Calculated properties

## ordered Sc0.125Al0.875N (Cm), Mn-on-Sc substitution (Mn_Sc), ordered phase of the alloy
DFT-HSE06 results
shortest Mn–N bond length, q = -1: 2.04 Å
Mn dopant offset from the lattice site at q = -1: 0.07 Å